Computed values

When F on O's site in C15H12Br2N2O3 (space group Cc) (site 4a at 0.22 0.09 0.71, in equilibrium with the phases into which the crystal would decompose) is calculated with r2SCAN+rVV10 with HSE06 band edges, the energy of formation for net charge +1 with the electron chemical potential at the VBM is -0.05 eV.